Simulation summary

Sb6SeTe8 in Cm by PBE+D3(BJ) => bulk modulus 39 GPa